Calculated properties

According to transition-state theory on ωB97M-V//r²SCAN+rVV10, (2,4-dimethylpentadienyl)(ethylcyclopentadienyl)ruthenium adsorbed on a full inhibitor layer of acetic acid (bound by AcOH + NH2* → C2H3O2* + NH3; 4.3 per nm²), less one molecule per cell, on amorphous Si$_3$N$_4$ surface with 4.3 NH$_2$ nm⁻² and 4.3 NH nm⁻² (supercell area of 1.16 nm²) (remark: not checked against measurements; one patch of a glass that a learned potential made; the slab has a lower form; with estimated vibrations) has a Arrhenius activation energy of molecular desorption (250 °C) of 1.05 eV, a log10 of the rate constant of molecular desorption in s⁻¹ (150 °C) of 6.4, a log10 of the rate constant of molecular desorption in s⁻¹ (250 °C) of 8.8 and a log10 of the rate constant of molecular desorption in s⁻¹ (350 °C) of 10.4.
According to transition-state theory on HSE06-D3(BJ)//r²SCAN+rVV10, bis(acetylacetonato)dicarbonylruthenium adsorbed on a full inhibitor layer of bis(dimethylamino)dimethylsilane (bound by SiMe2(NMe2)2 + H* → SiC4H12N* + C2H7N; 2.1 per nm²) on a-SiO$_2$ with a surface OH coverage of 4.1 per nm² (supercell area of 1.45 nm²) (remark: not checked against measurements; one patch of a glass that a learned potential made; the slab has a lower form; with estimated vibrations) has a Arrhenius activation energy of molecular desorption (250 °C) of 0.73 eV, a log10 of the rate constant of molecular desorption in s⁻¹ (150 °C) of 10.0, a log10 of the rate constant of molecular desorption in s⁻¹ (250 °C) of 11.7 and a log10 of the rate constant of molecular desorption in s⁻¹ (350 °C) of 12.8.